DFT results

[DFT (r2SCAN)] Mg7CdSi4 in P-43m, +0.75% shear strain between [110] and [001]: strain energy E_s = 0.155 meV atom⁻¹, tangential stress = 0.332 GPa
[DFT (r2SCAN)] HfOSe in P4/nmm, -1.5% biaxial strain in the (110) plane: strain energy E_s = 6.177 meV atom⁻¹, mean in-plane stress (negative in compression) = -4.536 GPa
[PET-OMat-S (machine-learned potential)] Al₄CuNb₅ in P4/mmm, +1.6% (110) biaxial strain, out-of-plane dimension fixed: strain energy E_s = 7.514 meV atom⁻¹, mean in-plane stress (negative in compression) = 4.407 GPa
[MACE-MPA-0 (machine-learned potential)] Al₄Pt₂NiRh in Imm2, ε_[010] = -2.4%, uniaxial (remark: doubtful: it relaxed to a cell whose proportions differ from the given one's by over 8%): strain energy E_s = 2.908 meV atom⁻¹, tension-positive uniaxial stress = -3.281 GPa
[non-SCC DFTB (tight binding)] SiO2 in Cc, +4.5% shear strain between [010] and [001] (remark: doubtful: this method may have relaxed the cell to another structure than the given one): strain energy E_s = 0.404 meV atom⁻¹, tangential stress = 1.190 GPa
[DFT (PBEsol)] BaSr3O3 in Imm2, +1% biaxial strain in the (001) plane: strain energy E_s = 0.471 meV atom⁻¹, mean in-plane stress (negative in compression) = 0.300 GPa
[PET-OMAD-S (machine-learned potential)] MgPd3Cu2 in P-3m1, +1.5% biaxial strain in the (10-10) plane: strain energy E_s = 3.814 meV atom⁻¹, mean in-plane stress (negative in compression) = 2.921 GPa
[SCC-DFTB (tight binding)] open-framework silicon (Si24) in Cmcm, +2.25% [010]/[100] shear strain: strain energy E_s = 1.787 meV atom⁻¹, tangential stress = 1.155 GPa
[DFT (PBEsol)] Pb4Cd2TeSSe4 in C2, +0.8% biaxial strain in the (100) plane: strain energy E_s = 0.674 meV atom⁻¹, mean in-plane stress (negative in compression) = 0.551 GPa
[PET-OMat-S (machine-learned potential)] triiron boride in I4̄2m, under biaxial strain of -1.2% in the (100) plane: strain energy E_s = 2.289 meV atom⁻¹, mean in-plane stress (negative in compression) = -3.270 GPa
[PET-OMAD-S (machine-learned potential)] GeSiO4 in P-421m, +0.8% biaxial strain in the (001) plane: strain energy E_s = 1.411 meV atom⁻¹, mean in-plane stress (negative in compression) = 3.198 GPa
[MACE-MPA-0 (machine-learned potential)] In₂Sc₂YN₅ in R3m, ε_[0001] = +1%, uniaxial: strain energy E_s = 1.238 meV atom⁻¹, tension-positive uniaxial stress = 3.104 GPa